* orthorhombic Co4ZrHf2Si4 (Immm, no. 71): OFR2 density of states within about 0.4 eV of the Fermi level 0.661 states/eV per atom